Computed values

HfTaNb2Si4 in Pmmm / PBE / average volume per atom: 16.3 Å³/atom
FeMnPd6 in P4/mmm, fixed MnFeNi6 cell / optB86b-vdW / net magnetization: 0.99 μ_B/atom
AsBBi2In2 in P3m1, at a pressure of 2 GPa / r2SCAN / DOS within ~0.2 eV of EF: 0.170 states/eV per atom
YCl3 (yttrium chloride) in P6_3/m / HSE06@PBE / calculated VBM–CBM gap: 5.45 eV